DFT results

formula & system & functional & bond length from Ru to ammonia [Å] & bond length from Ru to hydroxide [Å] & shortest bond length from Ru to water [Å] & longest bond length from Ru to water [Å] \\
\hline
[Ru(NH3)(OH)(H2O)4]²⁺ complex in water & oct., spin mult. 2 & B3LYP-D4/C-PCM with no outer waters & 2.069 & 1.915 & 2.106 & 2.125 \\